Computed values

a-InGaZnO$_{4}$ with OH coverage of 6.9 nm⁻², C atom (bonded to H and 2 C, and to Zn of the surface) of intact adsorbed Pt(MeCp)Me3, adsorbate coverage of 0.86 per nm² by r2SCAN on r2SCAN+rVV10 geometries (remark: one small patch, and a learned potential made the glass; the surface is metastable, as it has a lower form; partly dissociated, with a bond stretched by over 18%; a bond of the surface opens) -> Bader charge of C (ground state) -0.25 e, Bader charge of C (with the core hole, counting its charge) -1.30 e, adsorbate's gain of Bader electrons with the core hole (which overstates the charge transfer) 0.22
HF$_{2}$⁻-mediated Si–N bond breaking in the SiF$_{3}$-NHSiH$_{3}$ cluster model of silicon nitride in water, extra explicit waters: 6, etchant: 1 M, mechanism: associative by r2SCAN-D4/SMD//B3LYP-D4 (remark: this method missed its lab check) -> Gibbs energy of the reactant complex relative to the separated reactants (25 °C) 29.5 kJ/mol, Gibbs energy of the first intermediate relative to the separated reactants (adduct, 25 °C) 2.3 kJ/mol, Gibbs energy of the second transition state relative to the separated reactants (4 H transfers, 25 °C) 0.2 kJ/mol, Gibbs energy of the second intermediate relative to the separated reactants (adduct, 25 °C) -5.2 kJ/mol, Gibbs energy of the third transition state relative to the separated reactants (2 H transfers, 25 °C) 0.9 kJ/mol, Gibbs energy of the third intermediate relative to the separated reactants (adduct, 25 °C) -7.5 kJ/mol
the reaction CH3CH2I* → CH2CH2I* + H* on Ru(0001) precovered with 2.9 CH2CHCH2 per nm², 1.02 nm² cell by rev-vdW-DF2 (remark: this method missed its lab check on clean surfaces' barriers; an adsorbed state may be short-lived) -> reverse activation barrier from the separately adsorbed products 0.60 eV
P21/c HfO$_{2}$ with 3.12% of the cations replaced by Ba and 3.12% by Mo, zero pressure, one Hf$_{30}$BaMoO$_{64}$ SQS by PBEsol (remark: not checked against measurements) -> computed band gap (counting any defect levels) 1.4 eV
dissociation step *Ir(CH$_{2}$CHCH$_{2}$)$_{2}$(CH$_{2}$CHCH) → *Ir(CH$_{2}$CHCH$_{2}$)$_{2}$ + *CH$_{2}$CHCH on the (100) facet of Ir by r2SCAN+rVV10//rev-vdW-DF2 (remark: the same calculation in rev-vdW-DF2 missed its lab check) -> activation barrier from the adsorbed reactant 0.33 eV
Si(100)-(2×1), with one H on each dimer atom, reaction Si-H* + Al(iBu)3 → Si-Al(iBu)2* + isobutane (ligand exchange on a hydrogen-ended surface), 1.18 nm² cell by r2SCAN+rVV10 -> change in the cell's outward dipole (after the step, with any gaseous product gone, from the surface before the step) 0.22 e Å
near-interfacial V_O in Si$_{0.5}$Ge$_{0.5}$(001)/SiO$_{2}$/HfO$_{2}$ (Si$_{0.5}$Ge$_{0.5}$ pseudomorphic to Si), 0.3 Å into the Si0.5Ge0.5 from interface 1, the upper (001) face of Si0.5Ge0.5 against SiO2, total charge 0, reaction: Si-Si + H2O → Si-OH + H-Si by r2SCAN + harmonic transition-state theory (remark: one path at one site in one model; only H's modes are counted; no tunnelling; not checked against measurements) -> kinetic isotope effect on the forward rate, hydrogen over deuterium (at 125 °C) 4.3, kinetic isotope effect on the forward rate, hydrogen over deuterium (at 400 °C) 2.4, kinetic isotope effect on the reverse rate, hydrogen over deuterium (at 125 °C) 1.9, kinetic isotope effect on the reverse rate, hydrogen over deuterium (at 400 °C) 1.6
adsorbate-free rutile-type SnO$_{2}$(110), ordered monolayer of the alcohol C12H26O (R-OH → RO* + H*, R = dodecyl, H* on a surface anion), surface density 2.33 molecules per nm², 1 in each cell by rev-vdW-DF2 (remark: not checked against measurements; sensitive to the slab's thickness) -> reaction energy per molecule (from the uncoated surface and the gas, negative if favourable) -2.74 eV, reaction energy per area (from the uncoated surface and the gas, negative if favourable) -6.4 eV/nm²